Calculated properties

Sc4AgRh3 (space group Im-3m)
functional: WC
remark: doubtful: it includes the strain energy of another functional's geometry
ΔE_mix vs. Pm3̄m ScRh and Pm3̄m ScAg: 43.19 meV/atom

Sc₂AgRh (space group P4/mmm)
functional: WC
remark: doubtful: it includes the strain energy of another functional's geometry
ΔE_mix vs. Pm3̄m ScRh and Pm3̄m ScAg: 52.80 meV/atom